formula, system, method, remark, result
acetylacetonate ligand transfer to the Al/Sc-terminated Al3Sc(111) surface (AlH(acac)* → AlH* + acac*), acac: acetylacetonate, rev-vdW-DF2, this method puts whole depositions too far uphill, "reaction energy E_rxn, non-interacting separate adsorbates 0.14 eV"
reaction Rh(CH2CHCH)* → Rh* + CH2CHCH* on Si-terminated MnP-type RhSi(011) (axes b < a < c), -, harmonic transition-state theory on optB88-vdW//rev-vdW-DF2, the same calculation in rev-vdW-DF2 missed its lab check on barriers; DFT didn't follow the whole path, "log10 kf(200 °C) in s⁻¹ 9.7; log10 kf(300 °C) in s⁻¹ 10.3; log10 kf(400 °C) in s⁻¹ 10.7; lg(k_rev/s⁻¹) at 300 °C, site-normalised, unit coverages 12.1"
the reaction SiF3CH3* → SiF2CH3* + F* on Si-terminated CoSi2(111), -, harmonic transition-state theory on RPBE//rev-vdW-DF2, "the reactant is unbound in this method, so this means little", log10 kf(200 °C) in s⁻¹ -2.9; log10 kf(300 °C) in s⁻¹ -0.3; log10 kf(400 °C) in s⁻¹ 1.5
clean Mo(110), "reaction Mo(C6H6)2 → C12H11Mo* + H* (by C-H scission) at a full inhibitor layer of aniline (bound by aniline → C6H6N* + ½ H2; 2.6 per nm²), 1.54 nm² surface unit cell", r2SCAN+rVV10, "an unconfirmed saddle; the inhibitors move aside, over an unknown barrier", reacting C-H distance at the transition state 1.35 Å; reacting H-Mo distance at the transition state 1.88 Å; reacting C-Mo distance at the transition state 2.54 Å
the gas-phase reaction Ca(OEt)2 → CaH(OEt) + MeCHO, -, CCSD(T)//PBE0-D3(BJ), not checked against measurements, reaction enthalpy at 298 K 227.2 kJ mol⁻¹
S-doped wurtzite ZnO (2.08% anion substitution), "no external stress, supercell composition Zn48O47S, one polar domain", r2SCAN+rVV10, this method missed its lab check, "d33 piezoelectric coefficient 12.4 pm/V; d31 piezoelectric coefficient -6.2 pm/V; d15 piezoelectric coefficient -14.3 pm/V; film piezoelectric modulus d33,f under substrate clamping, along c 5.91 pm/V"
amorphous SiO2 with 4.1 OH per nm², "reaction O-[C3H9Si]* + Hf(MeCp)2Me2 → O-Hf(MeCp)2Me* + [C3H9Si]Me (Hf(MeCp)2Me2 = dimethylbis(methylcyclopentadienyl)hafnium) at a full inhibitor layer of (dimethylamino)trimethylsilane (bound by SiMe3(NMe2) + H* → SiC3H9* + C2H7N; 2.8 per nm²), 1.45 nm² cell, gas at 10 Pa", transition-state theory on ωB97M-V//r2SCAN+rVV10, not checked against measurements; a higher saddle may lie on the way; one patch of a glass that a learned potential made; the slab has a lower form; with estimated vibrations, "common logarithm of the net per-site reaction rate in s⁻¹ at 150 °C, competition from other reactions ignored -31.0; common logarithm of the net per-site reaction rate in s⁻¹ at 250 °C, competition from other reactions ignored -25.5; common logarithm of the net per-site reaction rate in s⁻¹ at 350 °C, competition from other reactions ignored -21.8"
free-standing 2H-MoS2 monolayer with Zn at the Mo site, -, dielectric-dependent range-separated hybrid r2SCAN, -, highest thermodynamically stable charge state 1 e; minimum stable defect charge q_min -2 e
gaseous ZnCl(NH2), name: amidochlorozinc, r2SCAN-D4//ωB97X-D3(BJ), not checked against measurements, IE_v 9.50 eV; adiabatic ionization potential 9.23 eV; EA (adiabatic) 0.52 eV; E(neutral) − E(anion) at the anion's equilibrium geometry 1.72 eV
amorphous In-Ga-Zn oxide (In:Ga:Zn = 5:1:3), "O atom (of a hydroxyl; neighbours Ga at 1.96 Å (which has 4 O), In at 2.27 Å (6 O), In at 2.30 Å (6 O); H at 1.001 Å; 1.0 Å from the defect) at interstitial H (charge +1; as a hydroxyl; nearest metals Zn at 2.4 Å, In at 2.6 Å, Ga at 2.6 Å, In at 2.8 Å and In at 3.1 Å), 1 eV broadening, energy scale calibrated to ZnO's measured peak", r2SCAN with half a core hole, not checked against measurements; a learned potential made the glass, O K-edge absorption cross section at the 1st of 2 peaks 0.89 Mb; oxygen K-edge photoabsorption cross section at peak 2 of 2 1.53 Mb
clean Ir(111), "O atom (in CO; bonded to C; one of 2 alike) of reacted Mo(CO)6 (split into C4MoO4 (on Ir) and 2 × CO (on Ir)), adsorbate coverage of 0.98 per nm²", r2SCAN on r2SCAN+rVV10 geometries, other products may be lower, "O Bader charge (ground state) -1.10 e; Q_Bader of O (final state, incl. core-hole charge) -0.69 e; ΔN_Bader of the adsorbate (core-hole state minus ground state, overestimates charge transfer) 0.98; CLS_max − CLS_min for O 1s over like atoms (initial state) 0.06 eV"
gaseous Ir(C5Me5)(C2H4)2, name: bis(ethylene)(pentamethylcyclopentadienyl)iridium, PBE0-D3(BJ)//ωB97X-D3(BJ), not checked against measurements; more diffuse functions might bind the anion more; the ion is at best metastable; a dipole-bound anion wouldn't show in this basis, EA (adiabatic) -0.68 eV